Calculated properties

* Cu3FeIn2S6 (C2, monoclinic): mBEEF (remark: not the ground state) magnetic moment 0.4 μB/atom
* Pt3S6Te2Ti (P3m1, trigonal): rVV10 magnetic moment 0.0 μB/atom
* AsCo3Mg2 (R-3m, rhombohedral): HSE06 (remark: doubtful: the run may have ended in a false, metastable or unconverged electronic or spin state) magnetic moment 0.7 μB/atom
* TaMn2Ga (P4/mmm): r2SCAN+rVV10 magnetic moment 0.8 μB/atom
* Cu2MnTe4Zr (Fmm2, orthorhombic): HSE06 magnetic moment 0.0 μB/atom
* Cu2NiRh (Fm-3m, cubic): HSE06 magnetic moment 0.4 μB/atom
* CuMn (P4/mmm, tetragonal): WC magnetic moment 0.0 μB/atom
* Br6Li2Mo (R-3, rhombohedral): HSE06 magnetic moment 0.2 μB/atom
* MnNa2S4Sn (I-4, tetragonal), (001) in-plane biaxial strain of +3%, no out-of-plane cell relaxation: SCAN+rVV10 magnetic moment 0.0 μB/atom
* Ni3In2Ge (P6/mmm), on the lattice of Ni3In2Sn: HSE06 magnetic moment 0.1 μB/atom
* Cl3NaV (P6_3/mmc, hexagonal): WC (remark: not the ground state) magnetic moment 0.6 μB/atom
* Cu2Ir2Ni (C2/m, monoclinic): r2SCAN magnetic moment 0.1 μB/atom
* Ni7Ge (Fm-3m), +3.6% biaxial strain in the (001) plane, other dimensions held: r2SCAN magnetic moment 0.5 μB/atom
* CN2Ni (Cmcm, orthorhombic): BLYP magnetic moment 0.0 μB/atom
* CoFeGaV (F-43m, cubic), biaxial ε_∥ = +1.6%, (001) plane: LDA magnetic moment 0.2 μB/atom
* MnMoN2 (P6_3/mmc, hexagonal): PBEsol (remark: not the ground state) magnetic moment 0.7 μB/atom